DFT results

LaRu2FeO6 (R3), +2.4% biaxial strain in the (0001) plane, other dimensions held / HSE06 / net magnetic moment μ: 0.70 Bohr magnetons per atom